GGA-PBEsol run on TiVWCo9 in R3m, (11-20) plane strained biaxially by -3.6%, remaining dimensions unchanged finished: density of states within about 0.4 eV of the Fermi energy = 0.986 states/eV per atom, E(ε) − E(0) = 63.90 meV atom⁻¹, mean in-plane stress σ∥ (positive = tensile) = -28.65 GPa
HSE run on Mo2Co5Ru in Amm2 finished: density of states within about 0.2 eV of the Fermi energy = 0.435 states/eV per atom
MS-PBEl run on IrCuAl in Imma, on the lattice of CoCuAl finished: density of states within about 0.2 eV of the Fermi energy = 0.659 states/eV per atom
SG4 run on Ba3SiS in Imma finished: frequency of the lowest Γ-point optical mode (negative values denote imaginary frequencies) = -29.99 cm^-1